First-principles data

[rev-vdW-DF2] 4-atom ruthenium cluster supported on bare β-Si₃N₄(0001), best structure from the search, no reaction with the substrate (remark: the same calculation in r2SCAN+rVV10 missed its lab check; an atom lies within the surface; the surface is metastable, as it has a lower form): ΔE for detaching one adatom to infinite separation on the surface = 0.06 eV